Simulation summary

At the PBEsol level, the Sr6PtBi2(10-10) surface (P-62m, #189) (film thickness 7.6 Å) shows an average DOS within approximately ±0.2 eV of the Fermi level of 0.624 states/eV per atom.